RuCuAl in F-43m, +1.5% biaxial strain in the (111) plane by vdW-DF2 → wavenumber of the lowest-lying optical phonon at the Brillouin zone centre (negative if imaginary) 176.6 cm⁻¹
ScAu2NiO4 (scandium gold nickel oxide) in P-3m1, #164 by MACE-MPA-0 (machine-learned potential) (remark: not the ground state) → wavenumber of the lowest-lying optical phonon at the Brillouin zone centre (negative if imaginary) 62.34 cm⁻¹
Pb2HfSnO6 (lead hafnium tin oxide) in I4mm, #107 by DFT (PBEsol) → wavenumber of the lowest-lying optical phonon at the Brillouin zone centre (negative if imaginary) -84.07 cm⁻¹, mean electronic dielectric constant ε∞ 5.980, directionally averaged long-wavelength refractive index 2.445, optical anisotropy Δn (ne − no) -0.069
Al2NP in P3m1, #156 by PET-MAD-S 1.6 (machine-learned potential) → wavenumber of the lowest-lying optical phonon at the Brillouin zone centre (negative if imaginary) 171.1 cm⁻¹
chalcopyrite CuGaSe2 in I-42d, +1.6% biaxial strain in the (001) plane, other dimensions held by PET-OMAD-S (machine-learned potential) → wavenumber of the lowest-lying optical phonon at the Brillouin zone centre (negative if imaginary) 63.32 cm⁻¹
SnSi2Ge3 in P3m1 by GFN1-xTB (tight binding) → wavenumber of the lowest-lying optical phonon at the Brillouin zone centre (negative if imaginary) 24.92 cm⁻¹
C in Fd-3m, -1.5% uniaxial strain along [110] by DFT (PBEsol) → wavenumber of the lowest-lying optical phonon at the Brillouin zone centre (negative if imaginary) 1305 cm⁻¹, mean electronic dielectric constant ε∞ 5.858, directionally averaged long-wavelength refractive index 2.420 [lab value: unstrained C (diamond, Fd-3m): electronic permittivity 5.66 (square of refractive index), refractive index 2.417 (visible light)]
ordered Sn0.5Si1.5GeC in P3m1, #156 by PET-MAD-S 1.6 (machine-learned potential) → wavenumber of the lowest-lying optical phonon at the Brillouin zone centre (negative if imaginary) 37.05 cm⁻¹
Mn-Fe-Ga-Bi compound Mn3Fe3GaBi in P-6m2, #187 by PET-OMat-S (machine-learned potential) → wavenumber of the lowest-lying optical phonon at the Brillouin zone centre (negative if imaginary) 83.54 cm⁻¹
CaCuF3 (calcium copper fluoride) in P2/m, #10 by DFT (PBE) → wavenumber of the lowest-lying optical phonon at the Brillouin zone centre (negative if imaginary) 57.64 cm⁻¹
ordered Ta0.5Nb0.5C in P-6, #174 by SevenNet-0 (machine-learned potential) → wavenumber of the lowest-lying optical phonon at the Brillouin zone centre (negative if imaginary) 71.71 cm⁻¹
ordered CdS0.5Se0.5 in P3m1, #156, +1.5% biaxial strain in the (0001) plane by SevenNet-l3i5 (machine-learned potential) → wavenumber of the lowest-lying optical phonon at the Brillouin zone centre (negative if imaginary) 39.34 cm⁻¹
SnZrSe3Te, sheet by PET-OMAD-S (machine-learned potential) → wavenumber of the lowest-lying optical phonon at the Brillouin zone centre (negative if imaginary) 41.03 cm⁻¹
ordered ZnSe0.5Te0.5 in P-4m2, #115 by DFT (PBE) → wavenumber of the lowest-lying optical phonon at the Brillouin zone centre (negative if imaginary) 53.80 cm⁻¹
PbTiO3 (lead titanium oxide) in P4mm, #99, +3.6% biaxial strain in the (001) plane by vdW-DF-C09 → wavenumber of the lowest-lying optical phonon at the Brillouin zone centre (negative if imaginary) -209.8 cm⁻¹
PtS2 (platinum sulfide) in P-3m1, #164, +1.6% biaxial strain in the (0001) plane by PBE+D3(BJ) → wavenumber of the lowest-lying optical phonon at the Brillouin zone centre (negative if imaginary) 286.0 cm⁻¹